DFT results

DD-r²SCANH predicts that C6H4BCl3N2Te (C2/m) (constrained to the C6H4BCl3N2Se lattice) has a calculated smallest direct gap of 2.891 eV.
HSE06 predicts that V4Co5Sb5 (I-4) (under biaxial strain of -1% in the (100) plane) has a calculated smallest direct gap of 1.715 eV.
PET-OMat-S (machine-learned potential) predicts that Yb2Co3NiSi4 (C222) has a formation energy of -0.82 eV per atom.
LDA predicts that Zr3HfSe2Te6 (P2/m) has a density of states within about 0.4 eV of the Fermi level of 0.287 states/eV per atom.